Simulation summary

r2SCAN gives RhNi2Mg6 (Immm, no. 71) a plasma frequency of 3.89 eV, a rms Fermi velocity of 4.60 ×10⁵ m/s, a resistivity times mean free path of 16.4 ×10⁻¹⁶ Ω m², a lowest plasma frequency of 3.34 eV, a highest plasma frequency of 4.25 eV and a resistivity times mean free path along best axis of 14.5 ×10⁻¹⁶ Ω m².
r2SCAN gives AlZn9Ag2 (P4/mmm, no. 123) a plasma frequency of 8.35 eV, a rms Fermi velocity of 11.8 ×10⁵ m/s, a resistivity times mean free path of 8.86 ×10⁻¹⁶ Ω m², a lowest plasma frequency of 7.11 eV, a highest plasma frequency of 8.91 eV and a resistivity times mean free path along best axis of 7.97 ×10⁻¹⁶ Ω m².
r2SCAN predicts that SrSc4Pd5 (P4/mmm) has a plasma frequency of 4.80 eV, a rms Fermi velocity of 5.57 ×10⁵ m/s, a resistivity times mean free path of 12.6 ×10⁻¹⁶ Ω m², a lowest plasma frequency of 2.67 eV, a highest plasma frequency of 5.57 eV and a resistivity times mean free path along best axis of 9.68 ×10⁻¹⁶ Ω m².
r²SCAN+rVV10 gives TaNiSe5 (Cmcm) a plasma frequency of 3.05 eV, a rms Fermi velocity of 5.97 ×10⁵ m/s, a resistivity times mean free path of 33.9 ×10⁻¹⁶ Ω m², a lowest plasma frequency of 0.80 eV, a highest plasma frequency of 4.46 eV and a resistivity times mean free path along best axis of 17.2 ×10⁻¹⁶ Ω m².
r2SCAN predicts that Zn4RhZr5 (P4/mmm, no. 123) has a plasma frequency of 2.67 eV, a rms Fermi velocity of 3.33 ×10⁵ m/s, a resistivity times mean free path of 24.6 ×10⁻¹⁶ Ω m², a lowest plasma frequency of 1.93 eV, a highest plasma frequency of 2.97 eV and a resistivity times mean free path along best axis of 20.5 ×10⁻¹⁶ Ω m².
r2SCAN gives Zn4MgY3 (R-3m, no. 166) a plasma frequency of 3.53 eV, a rms Fermi velocity of 4.47 ×10⁵ m/s, a resistivity times mean free path of 18.6 ×10⁻¹⁶ Ω m², a lowest plasma frequency of 3.17 eV, a highest plasma frequency of 4.17 eV and a resistivity times mean free path along best axis of 13.4 ×10⁻¹⁶ Ω m².
r2SCAN gives Co6NbTa6 (R-3m, no. 166) a plasma frequency of 2.65 eV, a rms Fermi velocity of 2.02 ×10⁵ m/s, a resistivity times mean free path of 15.2 ×10⁻¹⁶ Ω m², a lowest plasma frequency of 2.30 eV, a highest plasma frequency of 2.81 eV and a resistivity times mean free path along best axis of 13.8 ×10⁻¹⁶ Ω m².
r2SCAN gives AlGa3Hf3 (Cmcm, no. 63) a plasma frequency of 3.59 eV, a rms Fermi velocity of 4.46 ×10⁵ m/s, a resistivity times mean free path of 17.7 ×10⁻¹⁶ Ω m², a lowest plasma frequency of 3.42 eV, a highest plasma frequency of 3.67 eV and a resistivity times mean free path along best axis of 16.4 ×10⁻¹⁶ Ω m².